tetragonal YRhAu$_{2}$ [P4/mmm, #123], point defect Lu$_{Y}$, site fraction 1/8 by DFT (PBEsol) => density of states within about 0.4 eV of the Fermi level 0.171 states/eV per atom
perovskite YTiO$_{3}$ [Pnma, #62] by DFT (PBEsol) => density of states within about 0.4 eV of the Fermi level 0.390 states/eV per atom, spin polarisation near the Fermi level 64.10 %
MgHfPt14 [P4/mmm], neutral Hf-on-Pt antisite (site 1 of 5), 32-atom cell by r2SCAN meta-GGA => density of states within about 0.4 eV of the Fermi level 0.919 states/eV per atom
monoclinic Sr$_{2}$PdGe$_{2}$ [C2/m, #12], point defect V$_{Ge}^{0}$ (9-fold site), 30-atom simulation cell by DFT (PBEsol) => density of states within about 0.4 eV of the Fermi level 0.532 states/eV per atom
tetragonal Sc$_{3}$CoPd$_{2}$ [P4/mmm, #123], point defect Ni$_{Co}$, site fraction 1/4 by DFT (PBEsol) => density of states within about 0.4 eV of the Fermi level 0.671 states/eV per atom, spin polarisation near the Fermi level -0.35 %, largest spin moment on one atom 0.697 μB
cubic GdV$_{4}$Mn$_{3}$O$_{12}$ [Im$\bar{3}$, #204], point defect Ni$_{Mn}$, site fraction 1/6 by r2SCAN meta-GGA => density of states within about 0.4 eV of the Fermi level 0.363 states/eV per atom, spin polarisation near the Fermi level 93.60 %, net spin moment of the cell 49 μB, largest spin moment on one atom 7.005 μB
hexagonal WAl$_{5}$ [P6$_{3}$22, #182], point defect La$_{W}$, site fraction 1/8 by rev-vdW-DF2 => density of states within about 0.4 eV of the Fermi level 0.302 states/eV per atom
triclinic Ca$_{3}$NiGa$_{3}$ [P$\bar{1}$, #2], point defect Pd$_{Ni}$, site fraction 1/4 by DFT (PBEsol) => density of states within about 0.4 eV of the Fermi level 0.654 states/eV per atom
cubic CrRh$_{3}$ [Pm$\bar{3}$m, #221] by DFT-LDA => density of states within about 0.4 eV of the Fermi level 1.085 states/eV per atom, spin polarisation near the Fermi level 32.22 %, largest spin moment on one atom 1.588 μB
hexagonal NbRuSi [P$\bar{6}$2m, #189] by HSE06 hybrid DFT => density of states within about 0.4 eV of the Fermi level 0.439 states/eV per atom
tetragonal Nb$_{2}$PtSi$_{2}$ [P4/mbm, #127], point defect Au$_{Pt}$, site fraction 1/6 by optPBE-vdW => density of states within about 0.4 eV of the Fermi level 0.571 states/eV per atom
rhombohedral Fe$_{4}$CoGe$_{2}$ [R$\bar{3}$m, #166], point defect V$_{Ge}^{0}$, 28-atom simulation cell by HSE06 hybrid DFT => density of states within about 0.4 eV of the Fermi level 0.302 states/eV per atom, spin polarisation near the Fermi level -25.95 %, largest spin moment on one atom 3.154 μB